DFT results

1. ordered CdSn0.5Ge0.5As2 in P1: GGA-PBEsol heat of formation -0.01 eV/atom
2. VPtS2Se2, freestanding sheet, in the SnPtS2Se2 lattice: GGA-PBE (remark: doubtful) electronic DOS in a window of about ±0.2 eV centered on the Fermi energy 0.400 states/eV per atom, near-EF spin polarization 87.76 %